An O atom (bonded to 1 In, 1 Ga and 2 Zn; 3.00 Å from the defect) at an O vacancy holding one H (charge +1; as H on metal; the missing O was bonded to 1 In, 1 Ga and 1 Zn; nearest metals Ga at 2.0 Å, In at 2.3 Å, Zn at 2.5 Å, Ga at 2.8 Å and Ga at 3.2 Å) in a-InGaZnO4 was studied in DFT (r2SCAN) (remark: such values missed their lab check; a learned potential made the glass), where its quadrupole coupling C_Q of ¹⁷O equals -3.05 MHz and its field-gradient asymmetry η equals 0.19.